According to transition-state theory on optB88-vdW//r2SCAN+rVV10, the reaction O-H* + MoO2(acac)2 → O-MoO2(acac)* + Hacac (MoO2(acac)2 = bis(acetylacetonato)dioxomolybdenum) at a full inhibitor layer of (dimethylamino)trimethylsilane (bound by SiMe3(NMe2) + H* → SiC3H9* + C2H7N; 2.7 per nm²) on OH-terminated amorphous Al2O3 (7.2 OH nm⁻²) (1.11 nm² cell, gas at 10 Pa) (remark: not checked against measurements; from a constrained structure, not a true saddle; one patch of a glass that a learned potential made; the slab has a lower form; the true top may be higher; with estimated vibrations) has a log10 of the net rate per site in s⁻¹, ignoring competing reactions (150 °C) of -6.3, a log10 of the net rate per site in s⁻¹, ignoring competing reactions (250 °C) of -6.0 and a log10 of the net rate per site in s⁻¹, ignoring competing reactions (350 °C) of -5.8.
At the transition-state theory on optB88-vdW//r2SCAN+rVV10 level, the reaction O-H* + HfCl4 → O-HfCl3* + HCl at a full inhibitor layer of p-toluidine (bound by toluidine + OH* → C7H8N* + H2O; 4.2 per nm²) on OH-terminated amorphous HfO2 (6.7 OH nm⁻²) (1.19 nm² cell, gas at 10 Pa) (remark: not checked against measurements; an unconfirmed saddle; one patch of a glass that a learned potential made; other bonds change too; with estimated vibrations) shows a log10 of the rate constant of the reaction from the adsorbed state in s⁻¹ (250 °C) of -6.7.
According to rev-vdW-DF2//r2SCAN+rVV10, the reaction O-H* + HfCp(NMe2)3 → O-Hf(C5H5)(NMe2)2* + HNMe2 (HfCp(NMe2)3 = (cyclopentadienyl)tris(dimethylamido)hafnium) at a full inhibitor layer of CF3COOH (bound by CF3COOH + OH* → C2O2F3* + H2O; 3.4 per nm²), less one molecule per cell, on OH-terminated amorphous SiO2 (4.1 OH nm⁻²) (1.45 nm² cell) (remark: not checked against measurements; one patch of a glass that a learned potential made; the slab has a lower form) has a transition-state energy (relative to the separated reactants) of -0.64 eV, a shift of the transition-state energy by the inhibitor (inhibited less uninhibited surface, each at its best site) of 0.82 eV, a reaction energy (from the separated reactants to the adsorbed products) of -0.92 eV and a reaction energy (from the separated reactants to the separated products) of -0.75 eV.
At the transition-state theory on rev-vdW-DF2//r2SCAN+rVV10 level, the reaction C11H26NSi* + H2O → C11H27NOSi + H* at a full inhibitor layer of (dimethylamino)dimethyl(octyl)silane (bound by SiMe2(nOct)(NMe2) → SiC11H26N* + CH3*; 1.3 per nm²) on bare W(110) (1.48 nm² cell, gas at 10 Pa) (remark: r2SCAN+rVV10 missed its lab check on layers' densities and losses; crowded by its periodic images; the reference surface relaxed to a lower form) shows a log10 of the reverse rate constant in s⁻¹ (250 °C) of -6.0 and a log10 of the reaction probability per collision (250 °C) of -13.9.
At the r2SCAN+rVV10 level, the reaction SiH3(NSi2H6) → SiH3* + NSi2H6* at a full inhibitor layer of aniline (bound by aniline → C6H6N* + ½ H2; 5.4 per nm²), less one molecule per cell, on bare Cu(111) slab (1.48 nm² cell) (remark: the inhibitors move aside, over an unknown barrier) shows a reacting Si-N distance at the transition state of 2.21 Å, a reacting Si-Cu distance at the transition state of 2.96 Å and a reacting N-Cu distance at the transition state of 2.01 Å.
At the transition-state theory on optB88-vdW//r2SCAN+rVV10 level, the reaction Si(NCO)4 → Si(NCO)3* + NCO* on bare Ru(0001) slab (1.01 nm² cell, gas at 10 Pa) (remark: r2SCAN+rVV10 missed its lab check on sticking probabilities; a lower path may exist) shows a Arrhenius activation energy of the reaction from the adsorbed state (250 °C) of 1.01 eV, a log10 of the rate constant of the reaction from the adsorbed state in s⁻¹ (250 °C) of 3.4, a log10 of the reverse rate constant in s⁻¹ (250 °C) of 5.2 and a log10 of the forward rate per site in s⁻¹, ignoring the reverse reaction (250 °C) of 3.3.
At the rev-vdW-DF2//r2SCAN+rVV10 level, the reaction HfCpCl3 → Hf(C5H5)Cl2* + Cl* (HfCpCl3 = trichloro(cyclopentadienyl)hafnium) on clean distorted cubic-phase TaN(100) (1.54 nm² cell) (remark: r2SCAN+rVV10 missed its lab check on barriers; a structure isn't fully relaxed; its electronic state is in doubt; the ideal slab's distortion is peculiar to this cell) shows an activation barrier (from the adsorbed state) of 0.96 eV and a transition-state energy (relative to the separated reactants) of -2.17 eV.
At the rev-vdW-DF2//r2SCAN+rVV10 level, the reaction MoO2(acac)2 → C10H13MoO6* + H* (by C-H scission, on the surface's metal atoms; MoO2(acac)2 = bis(acetylacetonato)dioxomolybdenum) at a full inhibitor layer of aniline (bound by aniline → C6H6N* + ½ H2; 4.5 per nm²), less one molecule per cell, on clean (100) surface of TiN (1.78 nm² cell) (remark: not checked against measurements; other bonds change too) shows a reaction energy (from the separated reactants to the adsorbed products) of 0.03 eV.
At the optB88-vdW//r2SCAN+rVV10 level, the reaction [C4H7O]* + MoF6 → F* + [C4H7O]MoF5* at a full inhibitor layer of butanal (bound by butanal → C4H7O* + ½ H2; 5.9 per nm²), less one molecule per cell, on bare Mo(110) (1.54 nm² cell) (remark: not checked against measurements; from a constrained structure, not a true saddle) shows a transition-state energy (relative to the separated reactants) of -0.73 eV.
At the transition-state theory on rev-vdW-DF2//r2SCAN+rVV10 level, bis(ethylcyclopentadienyl)ruthenium adsorbed on a full inhibitor layer of (dimethylamino)trimethylsilane (bound by SiMe3(NMe2) + H* → SiC3H9* + C2H7N; 2.7 per nm²) on amorphous MoO3 slab with a surface OH density of 4.1 per nm², modeling the native oxide on molybdenum (1.46 nm² cell, gas at 10 Pa) (remark: not checked against measurements; one patch of a glass that a learned potential made; with estimated vibrations) shows a log10 of the equilibrium fractional coverage by the intact molecule, ignoring reactions (250 °C) of -8.5.
According to transition-state theory on rev-vdW-DF2//r2SCAN+rVV10, the reaction C2H3O2* → C2H3O* + O* at a full inhibitor layer of acetic acid (bound by AcOH → C2H3O2* + ½ H2; 6.8 per nm²) on bare Co(0001) slab (1.47 nm² cell) (remark: r2SCAN+rVV10 missed its lab check on layers' densities and losses; other bonds change too; the products may lie far above their lowest places; with estimated vibrations) has a log10 of the reverse rate constant in s⁻¹ (250 °C) of 12.4.